At the LAK ΔSCF on r2SCAN geometries level, a Zn atom (with a share of the trapped electrons; neighbours O at 1.95, 2.15 and 2.17 Å; nearest metal Zn at 2.40 Å; 1.77 Å from the defect) at an O vacancy holding one H (charge -1; as H on metal; the missing O was bonded to 4 Zn; nearest metals Zn at 1.6 Å, Zn at 1.8 Å, Zn at 1.8 Å, Zn at 2.3 Å and Zn at 3.1 Å) in amorphous In-Ga-Zn oxide (In:Ga:Zn = 1:3:6) (remark: not checked against measurements; a learned potential made the glass; metals trap two of the electrons, and in HSE06 such forms are almost never as stable as charge +1; without the cell's charged background, about 0.2 eV higher per unit of positive charge) shows a Zn 2p core-level binding energy shift relative to the Zn average in the defect-free film of 0.18 eV. According to HSE06 ΔSCF on r2SCAN geometries, a Zn atom (neighbours O at 1.92, 2.01 and 2.03 Å; H at 1.66 Å; nearest metal Zn at 2.94 Å; 1.66 Å from the defect) at interstitial H (charge -1; as H on metal; nearest metals Zn at 1.7 Å, Zn at 1.8 Å, Zn at 2.2 Å, Zn at 2.7 Å and Zn at 2.7 Å) in amorphous In-Zn-O with In:Zn = 1:5 (remark: not checked against measurements; a learned potential made the glass; usually not the lowest form at this charge; without the cell's charged background, about 0.2 eV higher per unit of positive charge) has a Zn 2p core-level binding energy shift relative to the Zn average in the defect-free film of 0.01 eV.